TiNi2B2 (space group I4/mmm) / r2SCAN+rVV10 / formation energy: -0.6 eV/atom
Na₂TiO₃ (space group No. 44) / GGA-PBEsol / lowest optical phonon at the zone centre (negative if imaginary): 185.3 cm⁻¹ / mean electronic relative permittivity: 3.611 / mean lattice thermal conductivity at 300 K: 8.833 W/(m K) / mean lattice thermal conductivity at 300 K with a single isotope of each element: 8.859 W/(m K) / long-wavelength refractive index (mean over directions): 1.900